Computed values

1. α-Al2O3 (space group R-3c), Zr on Al's site next to Zr on Al's site, charge -1, spin 1/2, about Ci symmetry: hybrid DFT (HSE06) spin population summed over all Al atoms 0.03 electrons, spin population summed over all O atoms 0.30 electrons, spin population summed over all Zr atoms 0.67 electrons
2. wurtzite AlN, defect pair of N-site C and Al-site Ca, defect charge -1, electron spin 1/2, point symmetry close to C_3v: r²SCAN on HSE06 geometries spin population summed over all Al atoms 0.04 electrons, spin population summed over all C atoms 0.71 electrons, spin population summed over all Ca atoms 0.09 electrons, spin population summed over all N atoms 0.17 electrons